compound & symmetry & system & method & calculated energy gap [eV] \\
\hline
BrN$_{3}$Pb & P2$_{1}$/m & - & DFT-LDA & 2.75 \\
monoclinic Ca$_2$LaNbO$_6$ & C2/m & - & GW (G0W0 from r2SCAN) & 4.68 \\
triclinic C$_9$H$_7$N$_5$ & P-1 & - & DD-r2SCANH & 6.43 \\
tetragonal Sr$_2$HfNiO$_6$ & P4/mmm & biaxially strained by -1.5% in the (110) plane & HSE06 hybrid DFT & 0.00 \\
tetragonal La$_4$Cu$_4$O$_4$SSe$_3$ & P4mm & +0.8% [110] uniaxial strain & HSE06 hybrid DFT & 2.76 \\
tetragonal Ni$_6$CuAgAl$_4$ & I4/mmm & - & HSEsol & 0.00 \\
tetragonal La$_5$CoSn & P4/mmm & biaxially strained by -2.4% in the (001) plane & r2SCAN meta-GGA & 0.00 \\
trigonal Sr$_2$MgS$_3$ & P-3m1 & - & MS2 & 2.92 \\